Computed values

| crystal | space group | system | functional | remark | vertical shift from the bulk lattice site (positive towards the vacuum) [Å] | in-plane displacement from the bulk position [Å] | QTAIM atomic charge [e] | shortest aluminum-vanadium distance [Å] | on-site magnetic moment m [μ_B] |
|---|---|---|---|---|---|---|---|---|---|
| VAl3 (110) surface | I4/mmm | Al3Ti-type (D0_22), relaxed 1×1 slab of 15.9 Å, cut across a 1.32 Å interlayer spacing, Al outermost on one side, V and Al on the other, Al-only side, Al site 1.14 Å under the topmost atom | r²SCAN | r2SCAN probably overstates the clean faces' magnetism | 0.13 | 0.00 | 0.21 | 2.649 | 0.00 |